DFT results

Q: What does DFT (r2SCAN) give for GeN4O2Si3 (P1)?
A: The energy of mixing from Ge2N2O and Si2N2O in the Cmc21 structure is 2.144 meV/atom.